At the rev-vdW-DF2 level, the dissociation of adsorbed SiH3N(CH3)2 into adsorbed SiH2N(CH3)2 and H on Mo(321) (remark: this method missed its lab check; it probably has a faster way to split) shows an intrinsic activation energy of the surface step, from the adsorbed reactant of 0.04 eV and a transition-state energy relative to the gas-phase reactant of -2.94 eV. According to rev-vdW-DF2, O elimination from cyclo[CH(O)CH2CH2CHCHCH]* on Ru(10-11) to give chd* + O* (chd: 1,3-cyclohexadiene) (remark: this method missed its lab check) has an intrinsic activation energy of the surface step, from the adsorbed reactant of 0.49 eV. According to rev-vdW-DF2, CHCHC(ads) → CCHC(ads) + H(ads) on Rh(111) at a CN precoverage of 2.0 nm⁻² (slab area 1.01 × 10⁻¹⁴ cm² per cell) (remark: this method missed its lab check on clean surfaces' barriers) has an intrinsic activation energy of the surface step, from the adsorbed reactant of 0.82 eV, a reverse reaction barrier with respect to separately adsorbed products of 0.46 eV and a transition-state energy relative to that on the clean surface, both referenced to the gas phase of 0.07 eV.